DFT-r2SCAN run on TaRhCuGa (F-43m), V(Ta)[0] defect, vs. pure elements, 32 atoms/cell finished: formation energy = -0.02 eV
r2SCAN+rVV10 run on InCoSb (F-43m), In(Co)[0] defect, vs. pure elements, 24 atoms/cell finished: formation energy = 1.25 eV